DFT results

Calculations on rhombohedral AlCu4Ni2 (space group R3m, #160) (-0.8% biaxial strain in the (0001) plane) with GGA-PBEsol yield a computed band gap of 0.00 eV.
Calculations on tetragonal In2Ni5Sn (space group I4/mmm, #139) with PET-OMat-S (machine-learned potential) yield a volume of 14.3 Å³/atom.
Calculations on PtAg3 (space group I4/mmm) (on the lattice of PtZn3) with GGA-PBEsol yield a density of states within about 0.2 eV of the Fermi level of 0.293 states/eV per atom, a mean Fermi velocity of 9.313 10⁵ m/s, a shear modulus (Hill average) of 74.65 GPa, a Young's modulus (Hill average) of 208.8 GPa, an elastic constant C11 of 399.7 GPa and an elastic constant C12 of 366.6 GPa.
Calculations on trigonal BrMgO6Tl (space group P312, #149) with r²SCAN yield a volume of 11.6 Å³/atom.
With PBEsol+D3, we obtain for orthorhombic ordered Mg1.5Zn0.5Au (space group Cmmm, #65) (-3% uniaxial strain along [010]) a computed band gap of 0.00 eV.
Calculations on rhombohedral CdI3Na (space group R-3, #148) with MACE-MPA-0 (machine-learned potential) (remark: without LO-TO splitting) yield a highest zone-center phonon frequency of 124 cm-1.
Calculations on tetragonal CoCu4PdZn6 (space group I4/mmm, #139) with r²SCAN+rVV10 yield a computed band gap of 0.00 eV.
With SevenNet-0 (machine-learned potential), we obtain for TaNi7 (space group Fm-3m) (+3% uniaxial strain along [110]) an energy relative to the unstrained cell of 4.678 meV/atom and a uniaxial stress, positive in tension of 4.035 GPa.